Relaxed structures from a DFT study of these cases:
- Cu on Ga's site with added H near the interface of amorphous SiO2 on amorphous InGaZnO4
- Cu on Ga's site near the interface of amorphous SiO2 on amorphous InGaZnO4

They can include metastable forms and reference structures, such as a clean host or a free molecule. Learned potentials proposed many of the starting structures, and made any amorphous part.

A periodic cell (CuGa19In20O150Si35Zn20, charge +1, net moment 1 μB), relaxed in HSE06:
245
Lattice="11 0 0 0 11 0 0 0 26.3236" pbc="T T T"
Si 9.319 10.081 0.094
O 4.752 10.309 0.058
O 7.626 9.957 0.183
O 9.753 0.548 0.436
O 6.717 1.899 0.408
O 1.566 7.483 0.525
Zn 8.853 2.159 0.569
O 4.65 3.755 0.578
Zn 0.431 5.806 0.598
Ga 6.286 0.157 0.72
O 2.173 2.483 0.738
O 2.127 10.421 0.827
In 5.391 5.8 0.913
O 9.521 6.053 0.99
O 6.613 7.48 1.134
O 10.009 9.043 1.164
In 8.596 7.619 1.829
Ga 0.966 8.724 1.899
Zn 3.027 3.854 1.977
In 1.933 0.988 2.207
O 9.106 3.212 2.175
O 1.088 4.723 2.195
O 6.079 10.791 2.491
O 4.348 5.399 2.696
Zn 4.651 9.379 2.702
O 2.773 8.451 2.844
Ga 10.742 3.585 2.864
O 0.059 7.468 3.083
O 0.785 10.236 3.142
O 6.047 2.82 3.225
O 0.497 1.993 3.348
Zn 7.904 2.451 3.426
O 3.541 10.934 3.357
O 3.177 2.534 3.476
O 8.205 8.543 3.636
Ga 5.581 4.492 3.799
Zn 3.714 6.989 3.766
Zn 7.464 10.299 3.829
O 7.042 5.594 3.924
Zn 0.873 5.888 3.896
In 5.066 1.194 4.032
O 8.595 0.837 4.243
Ga 2.285 9.823 4.155
O 5.187 8.225 4.262
O 10.421 4.497 4.505
In 10.673 0.596 4.663
In 10.011 8.131 4.739
Zn 6.903 7.401 4.811
O 2.476 6.116 4.99
Ga 2.596 2.165 5.192
In 8.466 4.917 5.325
O 6.242 10.91 5.283
O 1.768 0.534 5.436
O 4.809 4.536 5.476
O 7.34 3.163 5.666
O 2.703 9.006 5.715
O 10.513 9.819 5.697
O 8.665 6.921 5.792
O 4.28 1.821 5.958
Zn 5.129 9.354 5.954
O 0.283 7.026 6.113
O 10.109 1.822 6.331
O 1.893 3.518 6.305
Zn 10.882 3.61 6.329
Ga 3.198 4.923 6.302
In 7.934 1.203 6.365
Ga 2.003 7.501 6.527
Ga 5.702 3.487 6.759
O 6.289 7.973 6.894
O 9.467 4.761 7.26
In 2.115 10.449 7.269
O 3.285 6.42 7.431
Ga 10.097 6.578 7.48
Zn 10.065 9.793 7.569
O 4.335 10.105 7.617
O 8.19 10.498 7.55
Ga 4.591 0.928 7.726
O 6.181 1.84 7.665
O 6.521 4.917 7.77
O 3.982 3.87 7.903
Zn 5.332 6.609 7.942
Ga 7.576 8.784 7.923
O 9.283 8.066 8.237
O 1.749 8.551 8.199
O 2.828 1.214 8.307
Zn 10.393 1.594 8.329
Ga 2.387 2.989 8.444
O 0.397 10.916 8.375
O 8.528 2.229 8.536
Ga 8.001 4.059 8.594
O 0.512 6.06 8.708
O 0.564 3.191 8.787
In 2.377 6.937 9.439
Ga 6.922 1.474 9.492
O 4.617 7.493 9.599
O 5.173 0.639 9.728
Ga 10.811 4.66 9.684
O 6.969 9.016 9.666
Zn 4.829 4.039 9.796
In 4.872 9.537 9.807
O 8.979 5 9.863
O 6.643 3.314 9.954
Zn 0.967 9.67 9.977
O 3.133 3.037 10.254
O 3.553 5.535 10.609
O 2.922 10.108 10.736
O 10.356 10.532 10.715
Cu 8.157 6.414 10.818
In 3.126 1.115 10.892
In 8.493 9.688 10.901
O 7.77 0.814 11.036
O 1.474 8.042 11.083
O 0.597 5.063 11.307
O 6.435 5.709 11.265
O 9.753 2.769 11.455
Ga 4.762 6.685 11.49
O 9.268 7.649 11.507
Zn 2.408 4.257 11.577
Ga 10.489 1.082 11.722
In 7.716 2.973 11.807
O 1.241 1.636 11.899
O 4.755 8.488 12.076
In 0.18 6.992 12.343
O 5.704 2.618 12.435
O 7.05 5.045 12.415
Zn 10.809 3.922 12.709
In 2.7 9.027 12.753
O 7.549 9.477 12.754
O 3.585 1.102 12.956
O 4.393 5.784 13.19
O 9.866 0.134 13.269
Zn 7.84 0.39 13.295
Si 5.055 1.545 13.511
O 2.252 4.312 13.487
O 2.088 7.03 13.494
Ga 5.766 9.239 13.536
O 5.912 0.169 13.596
O 10.165 5.6 13.6
Zn 8.546 8.004 13.565
O 10.441 8.5 13.694
O 1.321 10.359 13.751
O 8.169 2.27 13.877
In 1.761 1.646 13.969
In 5.618 4.228 14.029
Si 2.926 5.718 13.975
O 10.831 2.644 14.143
Si 10.763 10.024 14.094
O 6.646 7.82 14.415
O 4.048 9.301 14.489
O 4.924 2.465 14.806
Si 9.398 2.612 14.913
Si 9.747 5.529 15.168
O 8.653 6.729 15.398
O 9.074 4.102 15.462
O 6.413 5.314 15.468
O 3.318 5.694 15.543
Si 6.998 6.766 15.608
O 10.285 10.181 15.633
O 2.066 1.958 15.898
O 0.022 5.718 16.121
Si 4.025 9.719 16.081
O 9.523 1.626 16.173
O 5.33 10.638 16.278
O 2.701 10.507 16.532
Si 9.402 0.085 16.64
O 7.823 10.754 16.561
O 4.36 3.797 17.05
O 4.214 8.45 17.037
Si 2.43 1.014 17.125
Si 3.513 5.152 17.064
O 6.62 7.364 17.051
Si 6.442 0.228 17.271
O 6.261 1.833 17.379
Si 0.515 5.526 17.643
O 2.025 4.947 17.674
Si 4.915 2.57 17.925
Si 5.229 7.513 17.87
O 3.741 1.464 17.973
O 4.387 6.147 17.996
O 9.918 10.815 18.133
O 1.237 0.998 18.204
O 0.506 7.007 18.295
O 10.514 4.563 18.474
O 6.344 10.616 18.763
Si 10.896 0.741 19.031
O 10.038 2.087 19.289
O 5.695 8.126 19.298
O 5.296 3.122 19.402
O 2.541 8.113 19.614
Si 1.095 7.392 19.735
Si 10.297 3.597 19.755
Si 5.795 9.638 19.912
O 0.263 0.038 20.426
O 4.271 9.966 20.356
O 3.092 4.039 20.466
O 0.103 8.411 20.498
O 1.291 6.048 20.595
O 0.622 3.541 20.663
Si 4.674 3.867 20.672
O 9.079 4.127 20.702
O 5.248 5.373 20.866
Si 3.272 8.82 20.882
Si 1.734 4.593 21.105
Si 0.559 9.739 21.319
O 6.665 9.785 21.256
O 4.012 7.656 21.746
O 2.118 9.566 21.73
O 4.958 3.018 22.015
Si 4.981 6.407 22.075
Si 8.802 3.968 22.285
O 7.531 3.022 22.547
O 6.439 6.958 22.454
O 1.873 4.709 22.705
O 10.764 9.858 22.695
O 8.866 8.041 22.847
Si 6.701 10.368 22.782
O 6.034 0.837 22.88
Si 6.091 2.433 22.995
O 10.146 3.437 23.006
O 8.51 5.408 23.03
O 8.277 10.599 23.111
Si 7.827 6.88 23.227
O 4.332 5.554 23.319
Si 9.392 9.482 23.404
O 6.036 9.375 23.845
Si 2.89 5.051 23.895
O 5.764 2.891 24.52
Si 10.558 3.454 24.575
O 2.345 6.34 24.729
O 0.718 2.365 24.847
O 2.948 3.694 24.798
O 7.568 6.926 24.838
O 9.683 9.428 24.984
O 2.965 0.913 25.127
O 2.834 9.081 25.081
O 10.881 4.939 25.183
O 9.121 3.189 25.317
Si 2.232 2.362 25.437
In 8.695 5.275 25.63
In 6.166 8.451 25.62
Si 2.75 7.569 25.701
Si 3.154 10.471 25.894
Si 5.947 3.215 26.089
O 4.302 7.266 26.172
O 6.87 4.555 26.32

A periodic cell (CuGa19In20O150Si35Zn20, charge +1, net moment 1 μB), relaxed in HSE06:
245
Lattice="11 0 0 0 11 0 0 0 26.3236" pbc="T T T"
O 6.865 4.575 0.004
Si 9.303 10.105 0.077
O 4.732 10.34 0.063
O 7.612 9.988 0.18
O 9.746 0.577 0.388
O 6.707 1.926 0.427
O 1.563 7.519 0.525
Zn 8.848 2.181 0.566
O 4.637 3.794 0.576
Zn 0.444 5.838 0.551
Ga 6.268 0.184 0.718
O 2.17 2.521 0.727
O 2.104 10.449 0.837
In 5.391 5.83 0.916
O 9.541 6.091 0.975
O 6.639 7.49 1.12
O 10.004 9.089 1.162
In 8.618 7.637 1.845
Ga 0.948 8.779 1.887
Zn 3.026 3.894 1.973
O 9.096 3.29 2.132
In 1.939 1.041 2.202
O 1.094 4.781 2.166
O 6.063 10.824 2.49
O 4.345 5.452 2.701
Zn 4.641 9.422 2.709
Ga 10.732 3.655 2.826
O 2.754 8.5 2.84
O 0.017 7.549 3.094
O 6.007 2.883 3.209
O 0.754 10.274 3.173
O 0.474 2.05 3.291
Zn 7.877 2.579 3.396
O 3.533 10.977 3.365
O 3.151 2.561 3.457
O 8.177 8.577 3.629
Ga 5.583 4.557 3.811
Zn 0.862 5.964 3.845
Zn 3.696 7.035 3.766
Zn 7.489 10.358 3.794
O 7.04 5.668 3.94
In 5.067 1.239 4.042
O 8.577 0.94 4.162
Ga 2.279 9.866 4.15
O 5.161 8.276 4.283
O 10.41 4.596 4.455
In 10.656 0.662 4.612
Zn 6.889 7.465 4.832
In 9.984 8.242 4.756
O 2.437 6.179 4.974
Ga 2.563 2.199 5.179
In 8.474 4.996 5.35
O 6.29 10.953 5.273
O 1.706 0.574 5.443
O 4.8 4.585 5.483
O 7.359 3.245 5.592
O 2.624 9.07 5.723
O 10.083 10.006 5.724
O 8.658 6.997 5.838
O 4.221 1.806 5.936
Zn 5.143 9.409 5.952
O 0.24 7.191 6.133
O 10.151 1.932 6.247
O 1.899 3.586 6.246
In 7.981 1.275 6.264
Zn 10.917 3.729 6.25
Ga 3.178 4.976 6.29
Ga 1.98 7.556 6.527
Ga 5.729 3.584 6.767
O 6.279 8.036 6.937
O 9.526 4.842 7.263
In 2.119 10.536 7.295
O 3.204 6.451 7.424
O 6.197 1.906 7.522
Ga 10.022 6.716 7.468
Zn 9.967 9.98 7.647
O 4.297 10.159 7.56
Ga 4.619 0.971 7.702
O 6.595 4.952 7.763
O 7.965 10.732 7.824
O 4.048 3.945 7.934
Zn 5.364 6.618 8.028
Ga 7.503 8.889 8.005
Zn 10.528 1.757 8.243
O 1.701 8.659 8.221
O 9.24 8.24 8.26
O 0.379 0.024 8.396
O 2.88 1.277 8.38
O 8.638 2.254 8.384
Ga 2.523 3.073 8.557
Ga 8.021 4.032 8.617
O 0.405 6.238 8.743
O 0.691 3.305 8.807
Ga 7.118 1.274 9.148
In 2.306 7.033 9.432
O 4.482 7.549 9.525
O 5.354 0.573 9.606
Ga 10.805 4.758 9.61
O 6.925 8.919 9.759
In 4.846 9.546 9.785
O 6.798 3.079 9.883
O 8.98 4.924 9.902
Zn 5.062 3.995 9.958
Zn 0.964 9.661 9.97
O 3.299 3.064 10.35
O 3.24 5.698 10.696
O 2.941 10.12 10.708
O 6.074 5.55 10.802
O 10.305 10.352 10.774
O 7.785 0.577 10.854
In 3.098 1.119 10.949
In 8.55 9.293 10.983
Cu 7.886 6.024 11.061
O 1.375 8.063 11.152
O 0.487 4.942 11.323
O 9.646 2.413 11.433
Ga 4.693 6.622 11.39
Zn 2.334 4.261 11.564
O 9.09 7.309 11.651
Ga 10.556 0.852 11.848
In 7.651 2.714 11.8
O 1.238 1.595 11.925
O 4.723 8.395 12.079
O 5.677 2.471 12.354
In 0.158 6.859 12.377
Zn 10.537 3.786 12.562
O 7.43 4.692 12.681
In 2.679 8.89 12.77
O 7.578 9.384 12.84
O 3.56 1.08 13.019
O 4.44 5.64 13.17
O 9.898 10.972 13.382
Si 5.07 1.458 13.504
O 2.334 4.133 13.508
O 2.099 6.841 13.469
Ga 5.748 9.107 13.53
O 5.904 0.063 13.562
O 10.145 5.447 13.627
Zn 8.521 7.809 13.623
Zn 7.886 0.143 13.708
O 10.408 8.339 13.73
O 1.342 10.143 13.753
In 1.864 1.992 13.984
O 8.177 2.057 13.961
In 5.75 4.168 14.011
Si 2.992 5.578 13.971
O 10.803 2.615 14.079
Si 10.818 9.84 14.161
O 6.626 7.68 14.429
O 4.069 9.181 14.51
O 5.03 2.412 14.782
Si 9.423 2.492 14.934
Si 9.732 5.389 15.191
O 8.631 6.584 15.435
O 9.053 3.964 15.505
O 3.332 5.596 15.545
O 6.347 5.23 15.577
Si 6.979 6.664 15.659
O 10.327 9.996 15.708
O 2.06 1.95 15.95
O 0.017 5.611 16.123
Si 4.045 9.659 16.079
O 9.685 1.503 16.172
O 5.36 10.58 16.25
O 2.726 10.47 16.499
O 7.857 10.749 16.47
Si 9.462 10.978 16.653
Si 2.433 0.953 17.128
O 4.35 3.714 17.081
Si 3.531 5.085 17.073
O 6.635 7.334 17.078
O 4.231 8.427 17.085
Si 6.472 0.168 17.244
O 6.265 1.764 17.405
Si 0.526 5.479 17.645
O 2.039 4.911 17.687
Si 5.239 7.464 17.895
O 3.743 1.383 17.995
Si 4.913 2.494 17.956
O 4.406 6.091 17.993
O 1.23 0.88 18.198
O 9.882 10.745 18.18
O 0.506 6.975 18.267
O 10.524 4.53 18.488
O 6.416 10.507 18.716
Si 10.889 0.685 19.042
O 10.059 2.051 19.273
O 5.71 8.058 19.332
O 5.289 3.052 19.432
O 2.542 8.092 19.58
Si 1.098 7.369 19.706
Si 10.301 3.558 19.76
Si 5.82 9.59 19.896
O 4.289 9.939 20.303
O 0.244 0.017 20.455
O 3.085 4.006 20.474
O 0.114 8.388 20.481
O 1.295 6.022 20.561
O 0.617 3.517 20.683
Si 4.666 3.829 20.685
O 9.066 4.078 20.687
Si 3.282 8.802 20.84
O 5.245 5.335 20.862
Si 1.73 4.578 21.104
O 6.668 9.784 21.247
Si 0.57 9.706 21.319
O 4.011 7.637 21.711
O 2.138 9.552 21.697
O 4.939 2.999 22.041
Si 4.981 6.393 22.053
Si 8.79 3.956 22.274
O 6.436 6.955 22.424
O 7.517 3.02 22.552
O 1.867 4.738 22.7
O 10.795 9.801 22.711
O 8.86 8.033 22.83
Si 6.72 10.366 22.772
O 6.045 0.829 22.896
Si 6.085 2.426 23.012
O 10.136 3.433 22.997
O 8.505 5.407 22.991
O 8.302 10.597 23.074
Si 7.82 6.872 23.203
O 4.33 5.564 23.312
Si 9.398 9.466 23.392
O 6.065 9.369 23.838
Si 2.887 5.071 23.89
O 5.758 2.891 24.535
Si 10.547 3.473 24.564
O 2.351 6.357 24.739
O 0.708 2.387 24.842
O 2.944 3.71 24.785
O 7.559 6.915 24.814
O 9.652 9.416 24.98
O 2.946 0.932 25.129
O 2.821 9.108 25.085
O 10.873 4.963 25.158
O 9.111 3.216 25.311
Si 2.222 2.387 25.43
In 8.689 5.293 25.639
In 6.187 8.46 25.617
Si 2.752 7.595 25.704
Si 3.137 10.495 25.901
Si 5.937 3.239 26.099
O 4.305 7.3 26.176

A periodic cell (CuGa19In20O150Si35Zn20, net moment 2 μB), relaxed in HSE06:
245
Lattice="11 0 0 0 11 0 0 0 26.3236" pbc="T T T"
O 4.746 10.341 0.029
Si 9.301 10.095 0.067
O 7.61 9.986 0.163
O 9.742 0.572 0.348
O 6.701 1.918 0.406
O 1.562 7.518 0.522
Zn 8.835 2.168 0.577
O 4.633 3.793 0.559
Zn 0.451 5.828 0.557
Ga 6.266 0.179 0.721
O 2.168 2.521 0.712
O 2.125 10.464 0.827
In 5.396 5.824 0.928
O 9.549 6.081 0.974
O 6.663 7.47 1.105
O 9.998 9.084 1.153
In 8.637 7.622 1.869
Ga 0.943 8.761 1.909
Zn 3.012 3.893 1.978
O 9.059 3.272 2.134
In 1.937 1.042 2.2
O 1.079 4.771 2.16
O 6.061 10.806 2.484
O 4.329 5.44 2.688
Zn 4.635 9.418 2.734
Ga 10.7 3.651 2.815
O 2.732 8.497 2.843
O 10.98 7.539 3.089
O 5.984 2.866 3.179
O 0.748 10.273 3.155
O 0.44 2.038 3.257
O 3.138 2.534 3.429
O 3.536 10.966 3.366
Zn 7.862 2.587 3.454
O 8.164 8.577 3.627
Ga 5.575 4.538 3.804
Zn 3.68 7.025 3.762
Zn 7.477 10.356 3.813
O 7.026 5.66 3.909
Zn 0.828 5.952 3.862
In 5.063 1.233 4.056
O 8.559 0.928 4.186
Ga 2.264 9.882 4.158
O 5.146 8.259 4.279
O 10.351 4.612 4.412
In 10.638 0.662 4.608
Zn 6.87 7.45 4.827
In 9.961 8.231 4.772
O 2.416 6.193 4.959
Ga 2.554 2.2 5.164
O 6.265 10.933 5.278
O 1.704 0.565 5.421
In 8.422 4.989 5.374
O 7.333 3.218 5.545
O 4.787 4.59 5.458
O 2.613 9.071 5.722
O 10.104 9.997 5.721
O 8.624 6.992 5.822
O 4.207 1.802 5.942
Zn 5.13 9.392 5.965
O 1.824 3.618 6.084
O 0.23 7.175 6.125
O 10.144 1.936 6.228
Zn 10.887 3.737 6.193
In 7.967 1.288 6.315
Ga 3.141 4.957 6.269
Ga 1.969 7.555 6.518
Ga 5.647 3.555 6.785
O 6.258 8.008 6.936
O 9.54 4.834 7.229
In 2.119 10.544 7.291
O 3.192 6.458 7.405
Ga 10.034 6.686 7.477
O 6.195 1.909 7.557
O 4.278 10.153 7.559
O 6.593 4.917 7.721
Zn 9.961 9.978 7.651
Ga 4.633 0.958 7.753
O 3.931 3.947 7.785
O 7.958 10.695 7.834
Zn 5.357 6.546 8.017
Ga 7.504 8.841 7.999
Zn 10.544 1.783 8.219
O 9.248 8.22 8.219
O 1.703 8.655 8.225
O 0.378 0.041 8.359
O 2.881 1.28 8.429
O 8.639 2.234 8.36
Ga 2.568 3.089 8.633
Ga 7.974 3.991 8.636
O 0.418 6.213 8.737
O 0.73 3.304 8.834
Ga 7.168 1.175 9.265
In 2.321 7.002 9.415
O 4.513 7.502 9.525
O 5.312 0.562 9.603
Ga 10.797 4.741 9.618
O 6.923 8.88 9.748
O 8.97 4.966 9.841
In 4.864 9.515 9.782
O 6.864 3.034 9.918
Zn 0.988 9.616 9.949
O 3.354 3.065 10.404
Zn 5.201 3.743 10.567
O 3.218 5.72 10.749
O 2.965 10.073 10.715
O 10.386 10.311 10.763
O 7.864 0.569 10.903
In 3.101 1.075 10.911
O 6.107 5.497 10.925
In 8.494 9.477 10.974
Cu 7.922 6.034 11.068
O 1.407 8.041 11.143
O 0.485 4.983 11.321
O 9.791 2.524 11.418
Ga 4.708 6.616 11.371
Zn 2.308 4.272 11.571
O 9.083 7.368 11.634
Ga 10.56 0.872 11.74
In 7.779 2.558 11.787
O 1.271 1.563 11.897
O 4.747 8.384 12.08
O 5.693 2.523 12.275
In 0.145 6.9 12.344
Zn 10.573 3.839 12.612
O 7.534 4.599 12.684
In 2.692 8.871 12.751
O 7.578 9.382 12.868
O 3.586 1.13 12.987
O 4.462 5.614 13.183
O 9.931 0.007 13.323
O 5.913 0.106 13.523
Si 5.096 1.506 13.451
O 2.325 4.132 13.513
O 2.118 6.841 13.474
Ga 5.765 9.123 13.521
Zn 7.906 0.159 13.611
O 10.166 5.495 13.64
Zn 8.538 7.817 13.585
O 10.425 8.367 13.724
O 1.375 10.156 13.748
In 1.861 1.961 13.946
O 8.208 2.053 13.963
In 5.859 4.22 14.007
Si 3.005 5.57 13.966
O 10.835 2.641 14.122
Si 10.835 9.876 14.117
O 6.638 7.685 14.438
O 4.092 9.199 14.502
O 5.119 2.459 14.727
Si 9.442 2.508 14.942
Si 9.745 5.412 15.196
O 9.051 3.986 15.489
O 3.334 5.603 15.548
O 8.659 6.612 15.461
O 6.371 5.261 15.618
Si 7.009 6.696 15.675
O 10.34 10.049 15.666
O 2.118 1.94 15.914
O 0.035 5.598 16.131
Si 4.065 9.665 16.069
O 9.673 1.535 16.201
O 5.375 10.591 16.248
O 2.744 10.462 16.511
O 7.875 10.742 16.505
Si 9.476 10.994 16.642
Si 2.461 0.958 17.109
O 4.368 3.717 17.073
Si 3.551 5.09 17.065
O 6.664 7.367 17.098
O 4.249 8.43 17.077
Si 6.485 0.173 17.246
O 6.286 1.771 17.404
Si 0.547 5.47 17.646
O 2.063 4.913 17.7
Si 4.931 2.499 17.947
Si 5.255 7.472 17.892
O 3.765 1.385 17.988
O 4.429 6.094 17.988
O 1.254 0.915 18.178
O 9.927 10.737 18.161
O 0.513 6.968 18.266
O 10.548 4.518 18.493
O 6.401 10.522 18.724
Si 10.921 0.683 19.024
O 10.078 2.038 19.279
O 5.703 8.066 19.339
O 5.301 3.056 19.426
O 2.545 8.092 19.581
Si 1.102 7.366 19.703
Si 10.317 3.546 19.761
Si 5.815 9.597 19.9
O 4.285 9.941 20.319
O 0.29 0.008 20.432
O 3.093 4.006 20.472
O 0.116 8.383 20.479
O 1.299 6.019 20.559
O 0.627 3.511 20.693
Si 4.673 3.826 20.681
O 9.075 4.062 20.679
Si 3.285 8.794 20.846
O 5.255 5.329 20.863
Si 1.738 4.577 21.104
O 6.669 9.788 21.246
Si 0.577 9.701 21.313
O 4.014 7.626 21.711
O 2.139 9.53 21.711
O 4.942 2.987 22.031
Si 4.99 6.387 22.054
Si 8.793 3.947 22.266
O 6.444 6.955 22.416
O 7.518 3.01 22.54
O 1.877 4.748 22.698
O 10.786 9.814 22.693
O 8.866 8.03 22.813
Si 6.718 10.36 22.776
O 6.044 0.823 22.902
Si 6.086 2.42 23.009
O 10.133 3.424 22.997
O 8.508 5.403 22.965
O 8.301 10.594 23.074
Si 7.829 6.866 23.194
O 4.341 5.558 23.312
Si 9.397 9.461 23.386
O 6.07 9.351 23.832
Si 2.895 5.073 23.893
O 5.76 2.899 24.523
Si 10.546 3.468 24.565
O 2.363 6.36 24.738
O 0.712 2.384 24.827
O 2.947 3.706 24.773
O 7.572 6.907 24.803
O 9.655 9.4 24.969
O 2.952 0.933 25.107
O 2.824 9.106 25.081
O 10.875 4.96 25.151
O 9.114 3.21 25.317
Si 2.225 2.383 25.421
In 6.194 8.456 25.623
In 8.689 5.286 25.65
Si 2.756 7.598 25.711
Si 3.147 10.5 25.891
Si 5.934 3.236 26.093
O 4.309 7.302 26.184
O 6.863 4.571 26.32

A periodic cell (CuGa19In20O150Si35Zn20, net moment 2 μB), relaxed in HSE06:
245
Lattice="11 0 0 0 11 0 0 0 26.3236" pbc="T T T"
O 4.762 10.332 0.015
Si 9.311 10.091 0.084
O 7.621 9.978 0.167
O 9.748 0.564 0.395
O 6.717 1.914 0.405
O 1.56 7.505 0.52
Zn 8.844 2.168 0.598
O 4.648 3.777 0.562
Zn 0.441 5.818 0.595
Ga 6.279 0.174 0.71
O 2.177 2.516 0.725
O 2.137 10.465 0.813
In 5.4 5.814 0.917
O 9.534 6.063 0.996
O 6.659 7.466 1.115
O 10 9.062 1.161
In 8.629 7.618 1.88
Ga 0.94 8.738 1.914
Zn 3.008 3.888 1.983
In 1.917 1.024 2.197
O 9.061 3.231 2.189
O 1.063 4.75 2.196
O 6.061 10.803 2.471
O 4.331 5.423 2.679
Zn 4.627 9.409 2.715
O 2.722 8.483 2.837
Ga 10.7 3.624 2.866
O 10.984 7.503 3.089
O 0.755 10.271 3.126
O 6.008 2.857 3.192
O 0.456 2.021 3.308
O 3.521 10.958 3.338
O 3.144 2.546 3.446
Zn 7.871 2.513 3.493
Zn 3.674 7.013 3.744
O 8.182 8.572 3.657
Ga 5.567 4.527 3.8
Zn 7.424 10.325 3.845
O 7.027 5.632 3.933
Zn 0.814 5.923 3.912
In 5.039 1.228 4.016
O 5.15 8.235 4.238
Ga 2.254 9.87 4.152
O 8.571 0.854 4.254
O 10.364 4.548 4.492
In 10.657 0.634 4.65
Zn 6.858 7.427 4.838
In 9.978 8.187 4.781
O 2.436 6.162 4.954
Ga 2.57 2.222 5.18
O 6.169 10.914 5.25
O 1.758 0.575 5.403
In 8.419 4.962 5.386
O 4.781 4.585 5.463
O 7.32 3.176 5.592
O 2.661 9.043 5.702
O 10.538 9.867 5.73
O 8.626 6.972 5.829
O 4.264 1.899 5.926
Zn 5.063 9.364 5.941
O 0.239 7.043 6.107
O 1.867 3.597 6.218
O 10.144 1.877 6.303
Zn 10.886 3.678 6.313
Ga 3.164 4.973 6.287
In 7.963 1.263 6.369
Ga 1.956 7.543 6.508
Ga 5.653 3.513 6.747
O 6.224 7.972 6.888
O 9.473 4.801 7.281
In 2.026 10.507 7.259
O 3.196 6.45 7.411
Ga 10.045 6.639 7.496
O 8.135 10.51 7.487
O 6.152 1.838 7.601
Zn 10.019 9.861 7.607
O 4.256 10.156 7.564
Ga 4.528 0.973 7.679
O 6.555 4.915 7.694
O 3.99 3.938 7.915
Ga 7.523 8.8 7.896
Zn 5.337 6.606 8.044
O 2.772 1.285 8.228
O 9.239 8.133 8.247
O 1.641 8.619 8.167
Zn 10.418 1.691 8.332
O 8.526 2.238 8.419
O 0.337 10.985 8.438
Ga 2.456 3.05 8.549
Ga 7.961 4.048 8.625
O 0.426 6.15 8.74
O 0.617 3.268 8.787
Ga 6.876 1.436 9.374
In 2.291 7.008 9.413
O 4.411 7.601 9.503
O 6.868 9.053 9.61
O 5.083 0.68 9.667
Ga 10.787 4.706 9.656
In 4.784 9.59 9.719
O 6.696 3.235 9.925
Zn 4.952 4.165 9.928
O 8.961 4.946 9.905
Zn 0.947 9.679 9.997
O 3.235 3.053 10.312
O 3.341 5.64 10.624
O 6.114 5.78 10.634
O 2.889 10.126 10.73
O 7.7 0.684 10.836
O 10.316 10.356 10.834
In 8.377 9.649 10.884
In 3.199 1.121 10.991
O 1.383 8.034 11.108
Cu 7.887 5.869 11.219
O 0.514 4.974 11.33
O 9.768 2.512 11.432
Ga 4.71 6.698 11.366
Zn 2.341 4.271 11.548
O 9.03 7.255 11.633
Ga 10.589 0.903 11.833
In 7.74 2.645 11.791
O 1.301 1.577 11.956
O 4.729 8.458 12.069
In 0.134 6.899 12.341
O 5.727 2.485 12.359
Zn 10.539 3.851 12.619
O 7.602 4.628 12.605
In 2.683 8.912 12.741
O 7.563 9.442 12.784
O 3.616 1.111 13.067
O 4.504 5.686 13.122
O 9.924 0.034 13.392
O 2.151 6.86 13.418
Si 5.125 1.516 13.544
O 2.403 4.16 13.487
Zn 8.501 7.855 13.504
Ga 5.753 9.171 13.524
O 5.938 0.109 13.654
Zn 7.914 0.184 13.682
O 10.236 5.498 13.664
O 10.382 8.376 13.685
O 1.354 10.126 13.76
In 5.903 4.214 13.886
Si 3.058 5.61 13.933
In 1.899 2.034 13.98
O 8.223 2.084 13.983
O 10.852 2.66 14.125
Si 10.817 9.864 14.137
O 6.666 7.749 14.404
O 4.085 9.21 14.515
O 5.112 2.517 14.782
Si 9.462 2.525 14.956
Si 9.757 5.434 15.201
O 8.654 6.621 15.43
O 9.09 4.001 15.522
O 6.352 5.29 15.505
O 3.366 5.637 15.519
Si 7.008 6.712 15.621
O 10.334 10.009 15.693
O 2.106 1.982 15.95
Si 4.058 9.682 16.081
O 9.709 1.527 16.197
O 0.03 5.657 16.152
O 5.372 10.595 16.285
O 2.742 10.496 16.512
O 7.882 10.762 16.496
Si 9.488 10.993 16.649
Si 3.566 5.112 17.039
O 6.649 7.371 17.047
Si 2.465 0.985 17.128
O 4.375 3.739 17.075
O 4.23 8.446 17.09
Si 6.497 0.188 17.256
O 6.298 1.785 17.407
O 2.077 4.944 17.671
Si 0.56 5.497 17.653
Si 4.944 2.521 17.941
Si 5.261 7.487 17.872
O 3.775 1.409 18
O 4.441 6.108 17.976
O 1.264 0.923 18.205
O 9.929 10.749 18.173
O 0.53 6.986 18.295
O 10.575 4.531 18.504
O 6.441 10.54 18.737
Si 10.923 0.694 19.038
O 10.082 2.051 19.289
O 5.735 8.076 19.314
O 5.325 3.079 19.419
O 2.57 8.097 19.603
Si 1.126 7.373 19.728
Si 10.334 3.559 19.768
Si 5.846 9.599 19.895
O 4.318 9.945 20.32
O 0.284 0.017 20.449
O 3.11 4.006 20.468
O 0.144 8.388 20.509
O 1.322 6.022 20.578
O 0.643 3.511 20.701
Si 4.691 3.838 20.675
O 9.099 4.083 20.695
O 5.262 5.345 20.866
Si 3.312 8.81 20.858
Si 1.758 4.574 21.109
O 6.699 9.773 21.247
Si 0.6 9.716 21.329
O 4.04 7.645 21.729
O 2.168 9.562 21.714
O 4.965 2.995 22.024
Si 5.007 6.396 22.064
Si 8.814 3.956 22.279
O 6.466 6.953 22.424
O 7.538 3.019 22.548
O 1.901 4.731 22.703
O 10.817 9.82 22.715
O 8.89 8.035 22.83
Si 6.743 10.358 22.771
O 6.068 0.823 22.883
Si 6.105 2.42 23.001
O 10.149 3.429 23.016
O 8.529 5.408 22.993
O 8.324 10.598 23.075
Si 7.849 6.874 23.207
O 4.359 5.563 23.321
Si 9.422 9.47 23.397
O 6.094 9.356 23.833
Si 2.912 5.072 23.897
O 5.769 2.885 24.519
Si 10.562 3.467 24.584
O 2.37 6.361 24.731
O 0.729 2.384 24.84
O 2.963 3.711 24.789
O 7.584 6.918 24.815
O 9.677 9.416 24.981
O 2.974 0.938 25.107
O 2.832 9.101 25.077
O 10.887 4.958 25.174
O 9.133 3.204 25.34
Si 2.243 2.384 25.43
In 8.7 5.288 25.648
In 6.196 8.457 25.625
Si 2.757 7.594 25.709
Si 3.16 10.498 25.882
Si 5.947 3.228 26.087
O 4.31 7.298 26.188
O 6.87 4.568 26.305
